crystal  system  method  remark  Gibbs free energy of the product complex relative to the separated reactants at 25 °C [kJ mol⁻¹]
peracetic acid oxidation of the Si–H bond of the Si model cluster Si(SiH<sub>3</sub>)<sub>2</sub>(OH)–H in aqueous solution  3 further explicit waters, etchant at 1 mol/L, multistep oxidation  LC-ωPBE-D3(BJ)/SMD//B3LYP-D4  this method missed its lab check  -425.7